First-principles data

We ran HSE (25% exact exchange in Si, 33% in Ge) on silicon–germanium with 30% germanium content, doped with gallium to 10^19.6 atoms/cm³ and phosphorus to 10^16 atoms/cm³ and annealed at 625 °C following growth at 900 °C in a hydrogen ambient of 10^0 bar and found that its acceptor level is 0.0389 eV. We ran VASP (PBEsol with hybrid band edges) on Li-doped CuScO2 (10^20.3 cm⁻³) grown at 1100 °C with an anion share of 1 and a Cu share of 1 and found that its acceptor level is 0.256 eV. When magnesium-doped c-GaN with a doping level of 10^15.7 cm⁻³, grown in 10^−1 bar of hydrogen at 1400 °C (anion share 1) and post-annealed at 800 °C is calculated with VASP (PBEsol with hybrid band edges) (remark: hydrogen from H2 or its compound with the anion, whichever gives it the lower chemical potential), the acceptor level is 0.127 eV. When Cu2O containing 10^18 K atoms/cm³, grown at 700 °C and anion richness 1 (0 = anion-poor, 1 = anion-rich) is calculated with VASP (PBEsol with hybrid band edges), the acceptor level is 0.145 eV. When GaP containing 10^15.6 Be atoms/cm³, grown at 750 °C and anion richness 0 (0 = anion-poor, 1 = anion-rich) is calculated with HSE (33% exact exchange) defect calculations, the acceptor level is 0.0392 eV. We ran HSE06 with charged-cell correction on WS2 containing 10^18.35 Ta atoms/cm³, grown at 700 °C and anion richness 0.1 (0 = anion-poor, 1 = anion-rich) and found that its acceptor level is 0.189 eV. We ran HSE06 with PBEsol spin-orbit shift on 1100 °C-grown WS2 + 5% WSe2 alloy (anion share 0.8, Nb dopant at 10^20.65 atoms/cm³) and found that its acceptor level is 0.176 eV. When a crystal of ZnO with sodium doping of 10^18.6 per cm³, thermally annealed at 750 °C following 800 °C growth at anion share 1 under hydrogen at 10^−1 bar is calculated with VASP (PBEsol with hybrid band edges) (remark: hydrogen from H2 or its compound with the anion, whichever gives it the lower chemical potential), the acceptor level is 0.579 eV.